ZnAlSbTe (R3m), (101̄1) surface by r2SCAN+rVV10 (remark: may be polar) → surface energy 0.80 J/m2
RbNaDy₂O₄ (P6₃mc) by DFT-r2SCAN → formation energy per atom -2.99 eV/atom
InPS₄ (I4̄) by G0W0@r2SCAN, before the exciton → calculated G0W0 band gap without excitonic effects 3.90 eV
BaCu₂P₄ (Fddd) by DFT-r2SCAN → elastic shear modulus 46 GPa, elastic modulus (E) 116 GPa